First-principles data

crystal  symmetry  case  functional  result
monoclinic ordered PdGe₀.₅Si₀.₅  P2₁/m  -  r2SCAN meta-GGA  formation energy per atom -0.47 eV atom⁻¹
trigonal CdMgB  P-3m1  -  r2SCAN meta-GGA  shear modulus 42 GPa; Young modulus 109 GPa
rhombohedral IrRuF₆  R-3  -  r2SCAN meta-GGA  K0 60 GPa
hexagonal CrAs  P6₃/mmc  -  r2SCAN+rVV10  shear modulus 69 GPa; Young modulus 170 GPa
trigonal LaSr₂SbS₂  P-3m1  -  r2SCAN+rVV10  K0 44 GPa
trigonal Sr₃TeSe₂  P-3m1  -  r2SCAN+rVV10  K0 43 GPa
VSiO3  C2/c  -  r2SCAN+U  shear modulus 79 GPa; Young modulus 202 GPa
rhombohedral YLiTe₂  R-3m  -  r2SCAN meta-GGA  net spin moment 0.00 μ_B/atom
CsNi6Pd9S2  P-3  -  r2SCAN meta-GGA  cell volume per atom 17.1 Å³ per atom
tetragonal Sn₈Pd₄₀VSc₇  I4/mmm  -  r2SCAN meta-GGA  mass per unit volume 9.71 g/cm³; energy of cohesion 4.65 eV atom⁻¹; density of states at the Fermi level 0.218 per eV per atom
hexagonal ScAsO₃  P6₃22  -  HSE06 hybrid DFT  calculated band gap 4.14 eV
Cr5N6  P63/mcm  -  r2SCAN meta-GGA  shear modulus 186 GPa; Young modulus 449 GPa
ScInAl2O6  P21/m  -  HSE06 hybrid DFT  calculated minimum direct band gap 5.50 eV
monoclinic ordered In₀.₅Ga₁.₅O₃  Cm  -  HSE06 hybrid DFT  cell volume per atom 11.8 Å³ per atom
monoclinic Zr₃Sc₇Cs₃S₁₅  Cm  -  r2SCAN meta-GGA  shear modulus 22 GPa; Young modulus 57 GPa
monoclinic Ga₄MgLi₃O₇N  Cm  -  r2SCAN+rVV10  mass per unit volume 5.24 g/cm³; energy of cohesion 4.77 eV atom⁻¹
monoclinic TaCd₂Na₃O₆  C2/m  -  r2SCAN+rVV10  shear modulus 53 GPa; Young modulus 134 GPa
Li3AlP2  Cmce  -  r2SCAN+rVV10  net spin moment 0.00 μ_B/atom
trigonal ThOF₂  P-3c1  -  HSE06 hybrid DFT  calculated band gap 7.18 eV
monoclinic CuCa₃Sr₃Li₈P₃N₁₂  P2₁  -  r2SCAN+U ΔSCF, scaled to measurement  estimated lowest 4f→5d absorption energy of Ce³⁺ 1.71 eV
trigonal Pb₂Hf₂ScN₂  P-3m1  -  r2SCAN meta-GGA  net spin moment 0.00 μ_B/atom
tetragonal ordered Cs₀.₅K₀.₅Si  I4₁/acd  -  HSE06 hybrid DFT  calculated band gap 1.78 eV
ZrAuCd  Pnma  -  r2SCAN meta-GGA  cell volume per atom 20.2 Å³ per atom
tetragonal Al₂Hg₂Ni₃ (001) surface  I4/mmm  no spin  r2SCAN meta-GGA  electron work function 4.29 eV
trigonal AlBeCaPN₄  P3₁  -  r2SCAN meta-GGA  shear modulus 135 GPa; Young modulus 325 GPa
rhombohedral Ni₁₆Nb₆Ge₃As₄  R-3m  -  r2SCAN meta-GGA  K0 217 GPa
tetragonal AlPt₅Y (111) surface  P4/mmm  -  r2SCAN meta-GGA  surface formation energy 1.74 J m⁻²
tetragonal In₂PtPd (102) surface  P4/mmm  -  r2SCAN meta-GGA  surface formation energy 0.80 J m⁻²
trigonal Co₂Ge₃ (0001) surface  P-3m1  slab: large  learned potential, on a structure that it relaxed and DFT didn't  E_ads(H) from an ML potential on its own relaxed geometry without DFT relaxation -0.09 eV; E_ads(S) from an ML potential on its own relaxed geometry without DFT relaxation -0.95 eV; ΔΔE_ads(H − S) with both relaxation and energies from a machine-learning interatomic potential and no DFT relaxation 0.86 eV
BaZn2(AsO4)2  R-3  -  r2SCAN meta-GGA  calculated minimum direct band gap 3.55 eV
BiGaHf2Ti4O16  P2/c  -  r2SCAN+rVV10  mass per unit volume 7.03 g/cm³; signed distance to the hull of all other phases (positive above) 32 meV per atom; energy of cohesion 6.51 eV atom⁻¹
triclinic Ga₃CuTeS₄  P1  -  r2SCAN meta-GGA  formation energy per atom -0.67 eV atom⁻¹